the third transition state in the aqueous cleavage of the Si-Si bond of SiH2F-SiH3 (a cluster model of silicon) by OH⁻ (3 further explicit waters, etchant at 1 mol/L, associative path; at this point: H transfer) was studied in B3LYP-D4/C-PCM, where its length of the Si–Si bond to the leaving group equals 4.112 Å and its imaginary frequency magnitude equals 442 cm-1.

the second transition state in the aqueous cleavage of the Si-Si bond of SiH(SiH3)2-SiH3 (a cluster model of silicon) by OH⁻ with N(CH3)4⁺ (3 further explicit waters, etchant at 1 mol/L, its parts already together, associative path; at this point: Si-Si breaks) was studied in B3LYP-D4/C-PCM, where its length of the Si–Si bond to the leaving group equals 3.038 Å and its imaginary frequency magnitude equals 51 cm-1.

Within B3LYP-D4/C-PCM, the second transition state in the aqueous cleavage of the Si-Si bond of Si(OH)3-SiH3 (a cluster model of silicon) by HF2⁻ (6 further explicit waters, etchant at 1 mol/L, associative path; at this point: Si-Si breaks and 2 H transfers) is found to have a length of the Si–Si bond to the leaving group of 3.216 Å and an imaginary frequency magnitude of 143 cm-1.

Within B3LYP-D4/C-PCM, the second intermediate in the aqueous oxidation of the Si-Si bond of SiH2(OH)-SiH2CH3 (a cluster model of carbon-doped silicon) by peracetic acid (3 further explicit waters, etchant at 1 mol/L, multistep oxidation; at this point: adduct) is found to have a length of the Si–Si bond to the leaving group of 2.352 Å.

the second transition state in the aqueous cleavage of the Si-Si bond of SiH2-SiH2 in the ring SiH2(SiH2)5 (a cluster model of amorphous silicon) by OH⁻ (3 further explicit waters, etchant at 1 mol/L, associative path; at this point: Si-Si breaks) was studied in B3LYP-D4/C-PCM, where its length of the Si–Si bond to the leaving group equals 2.497 Å and its imaginary frequency magnitude equals 106 cm-1.

the silyl-transfer reaction SiH2Cl2 + SiH4 → SiH3SiH2Cl + HCl in the gas phase was studied in ωB97X-D3(BJ), where its Si-Si distance (new bond in the first product) equals 2.33 Å, its Si-Si Mayer bond order (new bond in the first product) equals 0.94, its reaction-centre Si charge in the first product by Hirshfeld partitioning equals 0.25 e, its newly formed H–Cl bond distance in product 2 equals 1.28 Å and its BO_Mayer(H–Cl) of the new bond in product 2 equals 0.99.

Within B3LYP-D4/C-PCM, the first transition state in the aqueous cleavage of the Si-Si bond of SiF-Si under the dimer of a nine-atom cage cut from Si(100) and capped with H (a cluster model of silicon) by F⁻ (3 further explicit waters, etchant at 1 mol/L, associative path; at this point: Si-F forms) is found to have a length of the Si–Si bond to the leaving group of 2.409 Å, an imaginary frequency magnitude of 90 cm-1, a Si···F distance for the bond being formed of 2.139 Å and a bond angle between the attacking and departing groups of 177 degrees.

the second transition state in the aqueous cleavage of the Si-Si bond of SiH2(SiH3)-SiH3 (a cluster model of silicon) by NH3 (3 further explicit waters, etchant at 1 mol/L, direct path with no adduct; at this point: 2 H transfers) was studied in B3LYP-D4/C-PCM, where its length of the Si–Si bond to the leaving group equals 4.045 Å and its imaginary frequency magnitude equals 1239 cm-1.

Within B3LYP-D4/C-PCM, the first intermediate in the aqueous cleavage of the Si-Si bond of SiF-Si under the dimer of a nine-atom cage cut from Si(100) and capped with H (a cluster model of silicon) by F⁻ (3 further explicit waters, etchant at 1 mol/L, associative path; at this point: adduct) is found to have a length of the Si–Si bond to the leaving group of 2.460 Å.

the intermediate in the aqueous oxidation of the Si-Si bond of SiH(OSiH3)(SiH3)-SiH3 (a cluster model of silicon's native oxide) by H2O2 (3 further explicit waters, etchant at 1 mol/L, multistep oxidation; at this point: adduct) was studied in B3LYP-D4/C-PCM, where its length of the Si–Si bond to the leaving group equals 2.360 Å.

the third intermediate in the aqueous cleavage of the Si-Si bond of SiH2(OH)-Si(SiH3)2GeH3 (a cluster model of SiGe) by HF2⁻ (3 further explicit waters, etchant at 1 mol/L, associative path; at this point: with the bond broken and a new group on the center) was studied in B3LYP-D4/C-PCM, where its length of the Si–Si bond to the leaving group equals 4.776 Å, its Si–F bond distance (new bond) equals 1.631 Å and its angle between the newly bound group and the leaving group at the reaction center equals 144 degrees.

the first transition state in the aqueous cleavage of the Si-Si bond of SiH2(OH)-SiH3 (a cluster model of silicon) by water (3 further explicit waters, in pure water, direct path with no adduct; at this point: Si-O forms, Si-Si breaks and H transfer) was studied in B3LYP-D4/C-PCM, where its length of the Si–Si bond to the leaving group equals 3.166 Å, its imaginary frequency magnitude equals 109 cm-1, its Si···O distance for the bond being formed equals 1.705 Å and its bond angle between the attacking and departing groups equals 177 degrees.